{"formula": "diamond(100)(2×1) with a single H on every dimer atom", "case": "etch step (*C)2(*CH)CH + HF(g) + HF(g) → (*C)2(*CH)CF + HF(g) + H2(g) (HF replacing H, with a second HF as the proton's relay), 1.01 nm² cell", "xc": "RPBE//r2SCAN+rVV10", "remark": "not checked against measurements", "simultaneous adsorption energy of both reactant molecules (below zero when bound) [eV]": -0.13, "net energy change from isolated reactants to isolated products [eV]": 0.82, "reaction energy from separated reactants to adsorbed products [eV]": 0.70, "product desorption energy (total for both gas molecules) [eV]": 0.12}